We ran MACE-MPA-0 (machine-learned potential) on tetragonal Ba₄PbHf₅O₁₅ (space group P4/mmm) and found that its G_VRH is 93.95 GPa, its isotropic Young's modulus in the Voigt–Reuss–Hill (VRH) scheme is 236.5 GPa, its elastic constant C11 is 304.7 GPa, its elastic constant C12 is 93.71 GPa, its elastic constant C13 is 91.68 GPa and its elastic constant C33 is 304.6 GPa.